Simulation summary

amorphous In-Zn oxide (In:Zn = 1:3), O atom (bonded to 1 In and 3 Zn; 3.54 Å from the defect) at an O vacancy holding two H (charge 0; as two H on metals; the missing O was bonded to 1 In and 3 Zn; nearest metals In at 2.0 Å, Zn at 2.1 Å, Zn at 2.1 Å, Zn at 2.3 Å and In at 3.3 Å) by DFT (r2SCAN) (remark: not checked against measurements; a learned potential made the glass; with the core hole its sign may differ) → initial-state O 1s binding-energy shift (relative to its element's mean in the defect-free film) -0.11 eV, initial-state O 1s binding-energy shift (relative to the same atom without the defect) 0.07 eV
clean InN(10-10) surface, reaction SiH4(g) → SiH3* + H* (dissociative adsorption; SiH3 goes to the In atom and H to the N atom) at two top atoms that face each other across a trough (bare In and bare N), 1.61 nm² simulation cell by RPBE//r²SCAN+rVV10 (remark: not checked against measurements; other bonds change too; the product isn't quite the equation's) → reaction energy (from the separated reactants to the product) -0.41 eV
monoclinic hafnium oxide, V_O-Ca_Hf associate, charge +1, spin 1/2, on the O site with 3 Hf at a mean 2.08 Å, about C1 symmetry, nucleus: Hf with 7 O at 2.02 to 2.24 Å, 2.12 Å from the atom with the most spin by hybrid DFT (HSE06) (remark: this charge is never the stable one) → net spin on the atom (in its Voronoi cell) -0.011 electrons, net s spin on the atom (in its PAW sphere) -0.001 electrons, net p spin on the atom (in its PAW sphere) -0.001 electrons, net d spin on the atom (in its PAW sphere) -0.013 electrons
non-crystalline In–Ga–Zn oxide with [In]:[Ga]:[Zn] = 4:1:1, O atom (bonded to 4 In; 3.81 Å from the defect) (the higher in coupling of 2 such) at an O vacancy holding one H (charge -1; as H on metal; the missing O was bonded to 1 In and 2 Ga; nearest metals Ga at 1.6 Å, In at 1.7 Å, Ga at 2.1 Å, In at 3.5 Å and In at 3.6 Å) by DFT (r2SCAN) (remark: such values missed their lab check; a learned potential made the glass; it may ionize in a larger cell; metals trap two of the electrons, and in HSE06 such forms are almost never as stable as charge +1) → quadrupole coupling C_Q of ¹⁷O 2.23 MHz, field-gradient asymmetry η 0.39
α-Al2O3 (R-3c), Au on Al's site, net spin 1 μB at charge +1 and 2 μB at charge 0 by HISS (remark: such values missed their lab check) → emission width at 0 K (electron capture at charge +1) 0.81 eV, emission width at 0 K (hole capture at charge 0) 0.71 eV
c-boron arsenide, Sn_B, lowest-energy configuration for each charge state by DD-r²SCAN (remark: not checked against measurements) → relaxation volume (charge 0) 23.8 Å³, slope of the formation energy with tensile biaxial strain in the (001) plane (charge 0) -332 meV/%, slope of the formation energy with tensile strain under uniaxial stress along [110] (charge 0) -163 meV/%
c-indium oxide, F_O-C_O associate, charge +1, C1 symmetry, local vibrational mode: the highest of 3, mainly a stretch of In-C by DFT (r2SCAN) → share of the mode's kinetic energy (on the defect's C) 0.73, share of the mode's kinetic energy (on an O 1.58 Å from the defect's C) 0.17, share of the mode's kinetic energy (on an In 2.12 Å from the defect's C) 0.03, share of the mode's kinetic energy (on a nearby O) 0.02, angle of the motion from a ⟨111⟩ direction (for the defect's C) 16 degrees
migration of interstitial O along the Σ3 (111) symmetric tilt grain boundary about [1-10] in CsCl-structured IrAl by DFT (r2SCAN) (remark: not checked against measurements; some host atoms leave their sites in the lowest form) → migration barrier (along [1-10]) 0.68 eV, migration barrier (along [11-2]) 0.68 eV, migration barrier in the easiest direction minus the bulk's 0.42 eV
niobium diboride (No. 191), additional atom of gallium, B-site kick-out, with the displaced B kept in the cell by DFT (r2SCAN) → magnetic moment of Ga 0 μB, relaxation volume 21.3 Å³, shortest Ga-B distance 1.99 Å
the reaction Hf(NH3)Cl* → Hf(NH2)Cl* + H* on Hf/N-terminated HfN(100) by harmonic transition-state theory on r²SCAN+rVV10//rev-vdW-DF2 (remark: the same calculation in rev-vdW-DF2 missed its lab check on barriers; the barrier may be too low, as DFT didn't follow the whole path) → log10 of the forward rate constant in s⁻¹ (200 °C) 9.9, log10 of the forward rate constant in s⁻¹ (300 °C) 10.3, log10 of the forward rate constant in s⁻¹ (400 °C) 10.6, log10 of the backward rate constant in s⁻¹ (300 °C, per site at unit coverages) -7.2
α-cristobalite SiO2(101) surface with 4.9 single silanol groups per nm², band of the O-H stretch of hydrogen-bonded OH bonded to Si (mixed with the O-H stretch of weakly hydrogen-bonded OH bonded to Hf and Si; the higher in wavenumber of 2 such; one mode per cell) at the reacting site after the step O-HfCl3* + glycol → O-HfCl2(OCH2CH2OH)* + HCl (earlier: HfCl4 binds at O-H and loses Cl as HCl), slab model with a cell area of 1.6 nm² by r²SCAN+rVV10 (remark: the product may have lower forms) → mean length of the stretching bonds 0.968 Å, Cartesian force constant between the bond's two atoms (along the bond) 46.1 eV/Å², share of the named motion in the band 77 %, hydrogen-bond length from H to Cl 2.26 Å
non-crystalline In–Ga–Zn oxide with [In]:[Ga]:[Zn] = 2:3:1, O atom (bonded to 1 In, 1 Ga and 1 Zn at 1.85 to 2.09 Å), melt-quench model no. 3, without defects by HSE06 on r²SCAN geometries (remark: such values missed their lab check; a learned potential made the glass) → quadrupole coupling C_Q of ¹⁷O 4.83 MHz
2L WSSe (SeWS–SWSe, AbA BcB stacking), compressive normal stress of 1 GPa across the layers, letters run bottom to top, capital letters denote anions by rev-vdW-DF2 with spin-orbit coupling (remark: not checked against measurements) → valence band maximum relative to the vacuum above (at Γ) -4.688 eV, share of the valence band maximum on layer 1 from the bottom 46 %, share of the valence band maximum on layer 2 from the bottom 54 %, conduction band minimum relative to the vacuum above (at 0.55 of the way from Γ to K) -3.814 eV, share of the conduction band minimum on layer 1 from the bottom 67 %, share of the conduction band minimum on layer 2 from the bottom 33 %
SiO2 on Si0.5Ge0.5(001) pseudomorphic to Si, Si dangling bond (backed by two Si and one Ge, a model of the Pb1 centre) near the interface, 1.0 Å into the Si0.5Ge0.5 from interface 1, total charge -1, reaction: Si-H → bare Si + H in a nearby bond by HISS (remark: one path at one site in one model; the bonds that change differ from those named; the same calculation in HSE06 missed its lab check) → energy of the transition state relative to the neutral passivated site alone and an electron at the conduction edge of Si0.5Ge0.5 2.59 eV, energy of the final state relative to the neutral passivated site alone and an electron at the conduction edge of Si0.5Ge0.5 2.21 eV
tungsten disulfide, W PKA, 2H phase, S coordination 6, 150 atoms, 0 K, r2SCAN+rVV10 a and c, recoil ~3° from the direction opposite one bond, 42° from the nearest bond, polar angle 47° from c, impact parameter 1.3 Å relative to the S atom 3.8 Å ahead, one trajectory, recoil energy 20.6 eV by r²SCAN molecular dynamics → distance of the struck atom from its site (at 10.18 fs) 0.46 Å, distance of the struck atom from its site (at 12.79 fs) 0.57 Å, distance of the struck atom from its site (at 18.38 fs) 0.79 Å, distance of the struck atom from its site (at 27.92 fs) 1.11 Å, distance of the struck atom from its site (at 44.32 fs) 1.58 Å, distance of the struck atom from its site (at 61.82 fs) 2.02 Å
amorphous Ga-Zn oxide (Ga:Zn = 1:5), O atom (of a hydroxyl; neighbours Zn at 1.99 Å (which has 4 O), Zn at 2.09 Å (4 O), Zn at 2.10 Å (4 O); H at 0.968 Å; 0.97 Å from the defect) at interstitial H (charge +1; as a hydroxyl; nearest metals Zn at 2.4 Å, Zn at 2.6 Å, Zn at 2.6 Å, Zn at 3.0 Å and Ga at 3.0 Å) by LAK with a full core hole on r²SCAN geometries (remark: such values missed their lab check; a learned potential made the glass) → shift of the onset of the O K-edge absorption (relative to the same atom without the defect) 1.40 eV, shift of the centroid of the O K-edge absorption (relative to the same atom without the defect) 0.59 eV
HBr-induced rupture of the Zn–O bond of Zn(OH)(H2O)2–OZn(OH)(H2O)2 in aqueous medium (cluster representing an oxide of In, Ga, Zn or Sn, like IGZO or ITO), 3 extra explicit H2O, [preassociated etchant] = 1 M, via initial coordination of the entering group to the metal by ωB97M-V/SMD//B3LYP-D4 (remark: this method missed its lab check; includes the metal's uptake of water; the metal may hold too few waters; forms with a further bridge, which can be much lower, were left out) → electronic energy of the first transition state relative to the separated reactants (Zn-Br forms) -126.3 kJ/mol
HfF4(100) surface, ligand transfer F* + In(CH3)3 → CH3* + InF(CH3)2, which hands CH3 to a top Hf atom (originally bonded to 6 F), in-plane supercell area: 1.52 nm2 by RPBE//r²SCAN+rVV10 (remark: r2SCAN+rVV10 missed its lab check on barriers) → activation barrier (from the adsorbed state) 0.10 eV, transition-state energy (relative to the separated reactants) 0.57 eV, reverse barrier (from the adsorbed products) 0.10 eV
gas-phase protolysis MoO2(acac)2 + HI → MoO2(acac)I + Hacac, Hacac: acetylacetone (enol), acac: acetylacetonate by ωB97M-V//ωB97X-D3(BJ) (remark: this method missed its lab check on transition metals' reaction enthalpies) → reaction enthalpy at 298 K 21.2 kJ/mol, Gibbs energy of reaction at 100 °C and 1 bar 1.6 kJ/mol, Gibbs energy of reaction at 200 °C and 1 bar -3.7 kJ/mol, Gibbs energy of reaction at 300 °C and 1 bar -8.8 kJ/mol, Gibbs energy of reaction at 400 °C and 1 bar -13.7 kJ/mol
interstitial H in amorphous In-W-Zn-O with an In:W:Zn atomic ratio of 3:1:2, mean over 3 sites with 1 In in the first shell, EF at the CBM, with respect to ½H2 by hybrid DFT (HSE06) (remark: a learned potential made the glass; not checked against measurements; single trapped electrons weren't searched, and may be lower in hybrids) → formation energy (charge -1, counting only the hydride at -1) 0.04 eV
the gas-phase ligand exchange MoHCl4 + SiH4 → MoH2Cl3 + SiH3Cl by r²SCAN-D4//ωB97X-D3(BJ) (ωB97X-V for some structures) (remark: not checked against measurements) → activation enthalpy at 298 K (from separated reactants, doublet path) 42.6 kJ/mol
gaseous MoCl5(NiPr2), name: pentachloro(diisopropylamido)molybdenum by ωB97M-V//ωB97X-D3(BJ) (remark: not checked against measurements; spin-contaminated; the ion is at best metastable) → adiabatic ionization energy (the cation is rearranged) 8.30 eV
reaction Si2Cl6* → 2 SiCl3* on Si-terminated CoSi2(111) precovered with 1.3 iPr-amd per nm², 1.49 nm² cell, iPr-amd: N,N'-diisopropylacetamidinate by harmonic transition-state theory on optB88-vdW//rev-vdW-DF2 (remark: the same calculation in rev-vdW-DF2 missed its lab check on clean surfaces' barriers; only an estimate, as no saddle converged; may be too fast, as any rise to the separated fragments isn't counted) → log10 of the forward rate constant in s⁻¹ (200 °C) -7.2, log10 of the forward rate constant in s⁻¹ (300 °C) -3.6, log10 of the forward rate constant in s⁻¹ (400 °C) -1.1, log10 of the reaction probability per collision from the gas (300 °C, if the layer doesn't block it) -14.5
reaction Rh(EtCp)(chd)* → Rh(cyclo[CH2CHCHCHCHCH])(EtCp)* + H* on Rh(211) precovered with 11.2 H per nm², 1.78 nm² cell, chd: 1,3-cyclohexadiene by harmonic transition-state theory on RPBE//rev-vdW-DF2 (remark: the barrier may be far too high, as the path may not begin at the reactant's lowest pose; only an estimate, as no saddle converged; may be too fast, as any rise to the separated fragments isn't counted; further bonds break past the saddle; the reactant is unbound in this method, so this means little) → log10 of the forward rate constant in s⁻¹ (200 °C) 3.4, log10 of the forward rate constant in s⁻¹ (300 °C) 5.1, log10 of the forward rate constant in s⁻¹ (400 °C) 6.4
oxygen vacancy (V_O) close to the interface between amorphous Y2O3 and amorphous SiO2, 0.7 Å into the amorphous Y2O3 from interface 1, total charge 0, reaction: the O vacancy + H2 → 2 H on its cations by DFT (r2SCAN) (remark: one path at one site in one model; the H2 is bound to the site; the start is hardly a minimum; not checked against measurements) → energy of the initial state relative to the neutral site alone and H2 in the gas 0.79 eV
bare Ti(0001), ordered monolayer of the phosphonic acid C12H27O3P (R-PO(OH)2 → RPO3H* + ½ H2, R = dodecyl), 3.37 molecules per nm², 1 per cell by rev-vdW-DF2 (remark: r2SCAN+rVV10's magnetism here may be an artefact; without spin, though the layer may be magnetic) → number of gauche bonds in the tails 0 per cell, mean number of bonds to the surface 4 per molecule, mean bond length from the molecule's O to the surface's Ti 2.20 Å
pristine Ru(0001) slab, band of the wag of CH2 bonded to C and three Ru (mixed with the twist of CH2 bonded to C and three Ru; antisymmetric deformation of CH3 bonded to C; one mode per cell) at the reacting site before the step Et* + H* → C2H6 (earlier: C2H6 dissociates at a bond to H), slab model with a cell area of 1.0 nm² by rev-vdW-DF2 (remark: not checked against measurements) → infrared intensity (per cell, field normal to the surface) 1.5 km/mol
beta-silicon nitride, Al_Si-Al_Si associate, lowest-energy configuration for each charge state by hybrid DFT (HSE06) (remark: the supercell may bias an open shell's anisotropy; not checked against measurements) → transition level above the valence band top at a hydrostatic volume change of -1.5% (0/-1) 0.617 eV, transition level above the valence band top at a hydrostatic volume change of +1.5% (0/-1) 0.480 eV, transition level above the valence band top at -2% biaxial strain in the (001) plane (0/-1) 0.478 eV, transition level above the valence band top at +2% biaxial strain in the (001) plane (0/-1) 0.682 eV, transition level above the valence band top at -1% strain under uniaxial stress along [100] in the most favourable orientation (0/-1) 0.535 eV, transition level above the valence band top at +1% strain under uniaxial stress along [100] in the most favourable orientation (0/-1) 0.560 eV
Si self-diffusion along the Σ19 (331)[1-10] symmetric tilt grain boundary in diamond-cubic Si, charge state q = 0 by DD-PBE0 (remark: not checked against measurements; not relaxed in its magnetic state) → migration barrier of the Si vacancy (along [1-10]) 1.05 eV
InP (F-43m) with 6.25% of the In atoms replaced by B (1.2×10²¹ cm⁻³), charge-neutral periodic doping, cell fixed to the undoped r2SCAN+rVV10 lattice, dopant site symmetry -43m by DFT (r2SCAN) (remark: not checked against measurements) → mean nearest-neighbor distance of B 2.098 Å, displacement of B from the lattice site 0.00 Å, mean nearest-neighbor distance of the replaced atom in the undoped host 2.549 Å
amorphous SiOₓ with x = 1.75 (modelled as Si40O70), reaction Si-O + HBr → Si-Br + H-O of one molecule with one Si-O bond, at one 1.62 Å bond picked as typical, with the attacked Si bonded to 4 O, and the leaving O to 2 Si at an angle of 127° to the bond by r²SCAN+rVV10 (remark: barely checked against measurements; the glass is a bond-switching model; probably about 0.2 eV too low, to judge by coupled cluster on molecules; the attacked bond doesn't fully break) → transition-state energy (relative to the free gas and the empty glass) 1.63 eV, activation barrier (from the molecule's lowest state beside the bond) 1.78 eV
rutile GeO2 (P42/mnm), Cd on Ge's site, charge 0, spin 1, about D2h symmetry, nucleus: Ge with 6 O at 1.87 to 1.89 Å, 3.46 Å from the atom with the most spin, mean of 4 alike by DD-PBE0 on HSE06 geometries (remark: the isotropic part lacks core polarization) → isotropic ⁷³Ge hyperfine coupling a 3.03 MHz, axial ⁷³Ge hyperfine coupling b (A∥ = a + 2b) -0.08 MHz